{"compound": "gas-phase dissociative ionization e⁻ + SnMe(NH2) → SnMe⁺ + NH2 + 2 e⁻", "method": "r²SCAN-D4//ωB97X-D3(BJ)", "remark": "not checked against measurements", "0 K thermochemical threshold energy [eV]": 9.99}
{"compound": "otherwise H-saturated Si(001)(2×1) containing SB steps without rebonding", "system": "reaction Ge2H6(g) → Ge2H5* + H* (dissociative adsorption) at two neighbouring atoms of a step's edge (bare Si and bare Si), surface cell area 4.73 nm²", "method": "HSE06-D3(BJ)//r²SCAN+rVV10", "remark": "r2SCAN+rVV10 missed its lab check on barriers; a barrierless path may exist; a spin crossing wasn't calculated", "activation energy from the adsorbed state [eV]": 0.12, "saddle-point energy relative to the separated reactants [eV]": -0.45, "reverse barrier height Eb,rev [eV]": 2.40, "effective energy barrier (largest climb from any state to any later state on the path) [eV]": 0.12}